crystal & symmetry & theory & result \\
\hline
Ca$_2$CdAs$_2$ (calcium cadmium arsenide) & Cmc2$_1$ & r2SCAN+rVV10 & upper limit of the phonon spectrum 254 cm⁻¹; highest LO phonon frequency at Γ 254 cm⁻¹; DOS-weighted average phonon frequency ω$_{av}$ 145 cm⁻¹; Debye temperature from the first moment of the phonon density of states 278 K; widest phononic band gap 0 cm⁻¹; ZPVE 26.9 meV/atom \\
Rb$_2$AgCl$_3$ (rubidium silver chloride) & Pnma & r2SCAN+rVV10 & upper limit of the phonon spectrum 221 cm⁻¹; highest LO phonon frequency at Γ 216 cm⁻¹; DOS-weighted average phonon frequency ω$_{av}$ 107 cm⁻¹; Debye temperature from the first moment of the phonon density of states 205 K; widest phononic band gap 9 cm⁻¹; ZPVE 19.8 meV/atom \\
Ba(H$_2$PO$_2$)$_2$ (barium hypophosphite) & Ccce & r2SCAN+rVV10 & upper limit of the phonon spectrum 2433 cm⁻¹ \\
MgAs$_2$ (magnesium arsenide) & I4$_1$22 & DFT-r2SCAN & upper limit of the phonon spectrum 317 cm⁻¹; highest LO phonon frequency at Γ 317 cm⁻¹; DOS-weighted average phonon frequency ω$_{av}$ 180 cm⁻¹; Debye temperature from the first moment of the phonon density of states 345 K; widest phononic band gap 0 cm⁻¹; ZPVE 33.4 meV/atom \\